Computed values

At the transition-state theory on HSE06-D3(BJ)//r2SCAN+rVV10 with a ωB97M-V cluster correction level, the reaction O-GaMe2* + AcOH → O-GaMe(OAc)* + CH4 (co-reactant's ligand exchange; following O-H* + GaMe3 → O-GaMe2* + CH4; the grafted Ga is bonded to one O and one OH of the surface) on (101) surface of α-cristobalite SiO2 with 4.9 Q³ silanols per nm² (A_cell = 1.63 nm²) (remark: r2SCAN+rVV10 missed its lab check on barriers) shows a base-10 log of the elementary-step rate constant, in s⁻¹, from the adsorbed initial state at 400 °C of 6.7.
According to transition-state theory on HSE06-D3(BJ)//r2SCAN+rVV10 with a CCSD(T) cluster correction, the reaction N-SiF3* + NH3 → N-SiF2(NH2)* + HF (co-reactant's ligand exchange; following N-H* + SiF4 → N-SiF3* + HF; the grafted Si is bonded to one NH of the surface) on β-Si3N4(0001) surface with 6.0 NH2/nm² and 6.0 NH/nm² (A_cell = 1.50 nm²) (remark: r2SCAN+rVV10 missed its lab check on barriers; the products lie above the transition state) has a base-10 log of the elementary-step rate constant, in s⁻¹, from the adsorbed initial state at 300 °C of 5.2 and a base-10 log of the elementary-step rate constant, in s⁻¹, from the adsorbed initial state at 400 °C of 6.3.
According to transition-state theory on rev-vdW-DF2//r2SCAN+rVV10, the reaction CH2* → CH* + H* (decomposition of an adsorbed fragment; the group's H moves to a surface Ge atom that is two bonds from its site) bridging the two atoms of one dimer (Ge and Ge) on otherwise clean germanium (001)-(2×1) surface (in-plane supercell area 2.56 nm²) (remark: r2SCAN+rVV10 missed its lab check on barriers; other bonds change too; the surface rearranged as it relaxed) has a log10[k(300 °C)/s⁻¹], starting from the first state of the path of -6.8, a log10[k(400 °C)/s⁻¹], starting from the first state of the path of -3.8 and a log10[k(500 °C)/s⁻¹], starting from the first state of the path of -1.6.
At the transition-state theory on rev-vdW-DF2//r2SCAN+rVV10 level, the etch step Cl(g) → Cl (on the site's own Si), with the surface's Si-Si and Si-Si (the named bond) parted, and Si-Cl formed (the first reaction of Cl• near the Si-Si back bond of (*Si)2SiCl2; once the site has reacted with 1 Cl2) on (111) surface of silicon with one Cl atop every top-layer Si atom (1.15 nm² slab cell) (remark: r2SCAN+rVV10 missed its lab check on barriers; an adsorbed atom starts beneath the surface; another bond may react more easily; includes the strain of a crowded layer; semilocal DFT tends to lower or remove radicals' barriers) shows a log10 of the kinetic constant in s⁻¹ for the adsorbed molecule passing over the barrier at 25 °C of 9.3, a log10 of the kinetic constant in s⁻¹ for the adsorbed molecule passing over the barrier at 250 °C of 10.5 and a log10 of the kinetic constant in s⁻¹ for the adsorbed molecule passing over the barrier at 600 °C of 11.2.